Q: What does revPBE give for AlB2-type NbB2 [P6/mmm]?
A: The density of electronic states g(E) within roughly 0.2 eV on either side of the Fermi level is 0.336 states/eV per atom and the average Fermi velocity is 8.256 10⁵ m/s.

Task: estimate the PBEsol result for ClFK2 [P4/mmm, No. 123].
Answer: calculated energy band gap 5.14 eV

Q: What does PET-OMat-S (machine-learned potential) give for Al4PSb3 [P-43m, No. 215]?
A: The mixing energy relative to AlP and AlSb in the F-43m structure is 43.55 meV atom⁻¹.

Task: estimate the PBEsol result for InAlP2 [P-4m2] (on the lattice of GaAlP2).
Answer: electron effective mass m* 0.31 mₑ